Computed values

With r²SCAN, we obtain for Pd at the Σ5 (310)[001] symmetric tilt grain boundary in fcc Cu (one solute atom per 0.81 nm²) (remark: not checked against measurements) a solute energy at the fracture surface, left in place after cleavage, relative to substitutional solution in bulk Cu (negative = segregates) of -0.08 eV.